First-principles data

Task: estimate the PBEsol ΔSCF on r2SCAN+rVV10 geometries result for a B atom (bonded to 3 C, and to N of the surface) of intact adsorbed BMe3 on clean TiN(100) (adsorbed at an areal density of 0.86/nm²) (remark: not checked against measurements; the hole is probably overscreened in this small cell).
Answer: core-level B 1s binding-energy shift (relative to B bonded to 3 C in gaseous BMe3, after adding the adsorbate-free surface's work function) -3.03 eV

Q: What does r2SCAN ΔSCF give for B_Ge–Bi_Ge in diamond-cubic Ge in Fd3̄m, no. 227 (at the measured lattice, charge 0, atom: B with 3 Ge at 2.13 Å and 1 Bi at 2.41 Å, part of the defect) (remark: such values missed their lab check, which had only other elements; one k-point can split like atoms by about 0.3 eV)?
A: The B 1s BE shift referenced to the boron-on-germanium defect with charge -1 is 0.41 eV, the initial-state contribution to the B 1s core-level shift relative to substitutional B on the Ge site in charge state -1 is 0.49 eV and the core-hole screening contribution to the B 1s binding-energy shift with respect to substitutional B_Ge with charge -1 is -0.08 eV.

Q: What does r2SCAN ΔSCF on r2SCAN+rVV10 geometries give for a B atom (in C4H10BO2; bonded to 2 O, and to O of the surface) of the adsorbed product of the step O-H* + B(OEt)3 → O-B(OEt)2* + EtOH on α-cristobalite SiO₂(101) slab with single (Q3) silanols at a coverage of 4.9 nm⁻² (adsorbed at an areal density of 0.61/nm²) (remark: not checked against measurements; the product may have lower forms)?
A: The core-level B 1s binding-energy shift (relative to B bonded to 3 O in gaseous B(OEt)3) is 0.67 eV, the initial-state part of the B 1s shift (relative to B bonded to 3 O in gaseous B(OEt)3) is 1.26 eV and the final-state (screening) part of the B 1s shift (relative to B bonded to 3 O in gaseous B(OEt)3) is -0.59 eV.

Q: What does PBEsol ΔSCF on r2SCAN+rVV10 geometries give for a B atom (bonded to 3 Cl, and to N of the surface) of intact adsorbed BCl3 on AlN(101̄0) with 1 ML of NH₂ on Al and 1 ML of H on N (1 ML = one per top-layer atom of that element) (adsorbed at an areal density of 1.08/nm²) (remark: not checked against measurements)?
A: The B 1s core-level shift with respect to B bound to 3 Cl atoms in gaseous BCl₃ is -3.25 eV.

Task: estimate the HSE06 ΔSCF on r2SCAN geometries result for C on B's site next to a vacancy of N in h-BN in P63/mmc (at the measured lattice, charge -2, atom: B with 2 N at 1.47 to 1.57 Å and 1 C at 1.55 Å, 1.5 Å from the defect) (remark: such values missed their lab check, which had only other elements).
Answer: binding-energy shift of the B 1s photoemission peak from its position in the defect-free material -2.46 eV

Task: estimate the r2SCAN ΔSCF on r2SCAN+rVV10 geometries result for a B atom (in B2H3; bonded to 2 H and B, and to 2 Pt of the surface; one of 2 alike) of reacted B2H6 (split into B2H3 (on Pt) and 3 × H (on Pt)) on bare Pt(111) slab (adsorbed at an areal density of 0.94/nm²) (remark: not checked against measurements; other products may be lower).
Answer: work-function-corrected B 1s BE shift (adsorbate-free surface Φ added) relative to B bonded to 4 H and B in gas-phase B₂H₆ -2.22 eV, initial-state component of the B 1s binding-energy shift with respect to B bonded to 4 H and another B in the free B₂H₆ molecule (vacuum-referenced by adding the adsorbate-free surface's work function) 1.70 eV and B 1s binding-energy shift due to final-state screening (relative to B with bonds to 4 H and B in B₂H₆ vapour, after adding the adsorbate-free surface's work function) -3.92 eV

Q: What does HSE06 ΔSCF on r2SCAN geometries give for B on Ga's site next to Sc on Ga's site in wurtzite GaN in P63mc (charge 0, atom: B with 4 N at 1.61 to 1.74 Å, part of the defect) (remark: such values missed their lab check, which had only other elements)?
A: The B 1s BE shift referenced to the boron-on-gallium defect with charge 0 is -0.06 eV.